First-principles data

1. As1 Ga5 P1 Sb3 (space group R3m): DFT (PBEsol) energy of formation -0.16 eV/atom